First-principles data

1. Si(111) with one H on each top Si atom, etch step (*Si)GeH2F → *SiH + GeHF(g) (GeHF leaving), 1.15 nm² surface cell: r²SCAN+rVV10 (remark: this method missed its lab check on barriers; a higher saddle may lie on the way; other bonds change too; the products lie above the transition state; the saddle covers only a later part of the step) activation energy 1.15 eV, max_(i<j) (E_j − E_i) along the reaction path, including desorption 1.65 eV
2. α-cristobalite SiO2(101) with 4.9 single silanols per nm², reaction O-Hf(MeCp)2(OMe)* + H2O → O-Hf(MeCp)2(OH)* + MeOH (co-reactant's ligand exchange; following O-H* + Hf(MeCp)2Me(OMe) → O-Hf(MeCp)2(OMe)* + CH4; the grafted Hf is bonded to one O of the surface), 1.63 nm² cell: rev-vdW-DF2//r²SCAN+rVV10 (remark: r2SCAN+rVV10 missed its lab check on barriers; a higher saddle may lie on the way) E_a from the adsorbed state 1.34 eV, saddle-point energy relative to the separated reactants 0.64 eV, reverse barrier from the adsorbed products 0.69 eV